According to rev-vdW-DF2, Cu in place of one Ti atom 0.8 Å below the Si/Ti-terminated TiSi(210) surface (axes b < c < a) (remark: this method missed its lab check on pure metals) has a formation energy of substitutional Cu on the Ti site (referenced to the elemental solids) of 2.01 eV and a solute segregation energy (zero at the corresponding site 5.1 Å deep, negative where this site is more stable) of -0.85 eV.